Computed values

Ag2InK2 (Immm) / r2SCAN, from the optical spectrum / free-carrier plasma frequency ωp 4.81 eV